Computed values

Crystal, Symmetry, System, Method, Electron affinity [eV]
SrLaAuGe, "F4̄3m, #216", "(110) surface, slab thickness = 5.3 Å", HISS+SOC, 2.49
SrReF6, Fm-3m, "(001) surface, 13.0 Å film", HISS, 2.88